First-principles data

| Formula | Symmetry | Functional | net magnetization [μB/atom] |
|---|---|---|---|
| orthorhombic Sr₃Ir | Cmcm, No. 63 | DFT (r2SCAN) | 0.00 |